Computed values

With r²SCAN, we obtain for the point defect Ga_Fe in LiLa₂FeO₆ (space group R3̄) (site fraction 1/4) (remark: not the ground state) an a of 5.502 angstrom, a cell parameter along the c axis of 13.01 angstrom, an average distance from the impurity site to the 6 nearest atoms of 1.944 angstrom and a lattice volume change on a per-atom basis of 1.418 %.